First-principles data

Ti₄InCN₂ (P-6m2) by mBEEF → computed electronic band gap 0.00 eV